Q: What does PBEsol on r2SCAN+rVV10 geometries give for a vacuum-separated Hf$_{0.5}$Zr$_{0.5}$O$_2$ (101) slab containing 8 cation planes and constructed from the non-centrosymmetric orthorhombic structure (space group Pca2_1) (polar axis c, Hf and Zr in alternate planes, with 3 HCl taken up on each face per 37 Å² cell) (remark: not checked against measurements; includes the effect of the field from its faces' net charge; it may have no barrier to the lower form; only metastable)?
A: The excess energy per surface area (mean of both faces, relative to the crystal and free HCl at 0 K) is 0.017 J/m² and the energy relative to the bulk monoclinic (P21/c) phase and free HCl at 0 K is 60.2 meV per cation.

Q: What does r2SCAN+rVV10 give for a vacuum-separated HfO$_2$ (001) slab containing 6 cation planes and constructed from the non-centrosymmetric orthorhombic structure (space group Pca2_1) (polar axis c, with 1 × (O replaced by 2 F) on each face per 26 Å² cell, faces named by its polarization as cut) (remark: not checked against measurements; the film left that phase as it relaxed, and what it became depends on the search)?
A: The excess energy per surface area (mean of both faces, relative to the crystal and free HF and H2O at 0 K) is 0.080 J/m², the energy relative to the bulk monoclinic (P21/c) phase and free HF and H2O at 0 K is 66.7 meV per cation and the vacuum level at the polarization's positive face minus that at its negative face is 0.00 eV.

Q: What does LDA on r2SCAN+rVV10 geometries give for a vacuum-separated ZrO$_2$ (101) slab containing 12 cation planes and constructed from the non-centrosymmetric orthorhombic structure (space group Pca2_1) (polar axis c, bare, faces named by its polarization as cut) (remark: not checked against measurements; the film left that phase as it relaxed, and what it became depends on the search)?
A: The excess energy per surface area (mean of both faces, relative to the crystal) is 1.733 J/m², the energy relative to the bulk monoclinic (P21/c) phase is 374.3 meV per cation and the vacuum level at the polarization's positive face minus that at its negative face is -0.01 eV.

Q: What does r2SCAN+rVV10 give for an isolated GaN(0001) slab of 6 cation planes built from the P6_3mc wurtzite phase (2×2 cell, with 2 × (NH2⁻ added on the positive face and H⁺ added on the negative face) per 35 Å² cell) (remark: not checked against measurements; unsure, as the film's gap is nearly or fully closed in r2SCAN+rVV10; includes the effect of the field from its faces' net charge)?
A: The excess energy per surface area (mean of both faces, relative to the crystal and free NH3 at 0 K) is 1.380 J/m², the energy relative to the bulk wurtzite (P63mc) phase and free NH3 at 0 K is 252.2 meV per cation and the energy change from the bare film (per pair of charges put on the faces, taking up NH3, negative if favorable) is -4.662 eV.